Calculated properties

Ti$_4$PdS$_8$ in C2/m, point defect Cl$_{\mathrm{S}}$ (site 1 of 3), 1 in 16
functional: TM
mean density of states in a window of roughly ±0.4 eV centred on E$_F$: 0.433 states/eV per atom

Hf$_4$Zr$_2$CN$_5$ in C2/m, neutral point defect V$_{\mathrm{Hf}}$, 36-atom cell
functional: MS0
mean density of states in a window of roughly ±0.4 eV centred on E$_F$: 0.209 states/eV per atom

LaPd$_4$Zn$_8$ in C2/m, point defect Ga$_{\mathrm{Zn}}$ (14-fold site), 1 in 16
functional: HSE12s
mean density of states in a window of roughly ±0.4 eV centred on E$_F$: 0.391 states/eV per atom

Mg$_6$Ag$_2$Ga in P-3m1, neutral point defect V$_{\mathrm{Mg}}$ (next to 4 Ag and 10 Mg), 36-atom cell
functional: rVV10
mean density of states in a window of roughly ±0.4 eV centred on E$_F$: 0.331 states/eV per atom

Al2AsSb in Cm, P substituting for Sb (site 2 of 3), 1 in 8
functional: DFT (PBEsol)
mean density of states in a window of roughly ±0.4 eV centred on E$_F$: 0.301 states/eV per atom

VRu$_2$Zn in Fm-3m, neutral point defect v$_{\mathrm{V}}$, 32-atom cell
functional: r2SCAN meta-GGA
mean density of states in a window of roughly ±0.4 eV centred on E$_F$: 0.836 states/eV per atom

Y4PtGa3 in P1
functional: HISS
mean density of states in a window of roughly ±0.4 eV centred on E$_F$: 0.499 states/eV per atom

Al4Ti3C6 in R-3m, O substituting for C (next to 3 Al and 3 Ti), 4.17% O
functional: DFT (PBEsol)
mean density of states in a window of roughly ±0.4 eV centred on E$_F$: 0.184 states/eV per atom

ordered In$_{0.2}$Ga$_{0.8}$As$_{0.2}$Sb$_{0.8}$ in R3m, neutral point defect As$_{\mathrm{Sb}}$ (site 4 of 4), 30-atom cell
functional: r²SCAN+SOC
mean density of states in a window of roughly ±0.4 eV centred on E$_F$: 0.041 states/eV per atom

UNi2As2 in Cmme, Co substituting for Ni (5-fold site), 1 in 12
functional: DFT (PBEsol)
mean density of states in a window of roughly ±0.4 eV centred on E$_F$: 1.494 states/eV per atom
degree of spin polarisation around E$_F$: 67.09 %
net spin magnetization integrated over the cell: 12.79 μB
maximum atom-resolved spin moment: 2.000 μB

Sr2CaAu in Cmcm, Y substituting for Ca, 1 in 6
functional: r2SCAN meta-GGA
mean density of states in a window of roughly ±0.4 eV centred on E$_F$: 0.984 states/eV per atom

V$_9$W in P2$_1$/m
functional: r2SCAN meta-GGA
mean density of states in a window of roughly ±0.4 eV centred on E$_F$: 1.446 states/eV per atom